Simulation summary

α-cristobalite SiO2(101) with 4.9 single silanols per nm², band of the rock of CH3 bonded to O (6 modes per cell) at the reacting site before the step O-Hf(OMe)3* → O-HfH(OMe)2* + H2C=O (earlier: Hf(OMe)4 monomer binds at O-H and loses OMe as MeOH), 1.6 nm² cell / rev-vdW-DF2 (remark: not checked against measurements) / infrared intensity I⊥ (per cell, field perpendicular to the surface plane) 5.0 km/mol
(2×1)-reconstructed Si(100) surface with each dimer capped by one OH and one H and all OH on the same side of the row, band of the skeletal bend at Mo bonded to four O (mixed with the motion of the slab's own bonds; one mode per cell) at the reacting site after the step O-H* + O-MoO2Cl* → (O)2MoO2* + HCl (earlier: MoO2Cl2 binds at O-H and loses Cl as HCl), slab model with a cell area of 1.2 nm² / rev-vdW-DF2 (remark: not checked against measurements; the product may have lower forms; less sure, as it couples to atoms that were held) / infrared intensity I⊥ (per cell, field perpendicular to the surface plane) 0.0 km/mol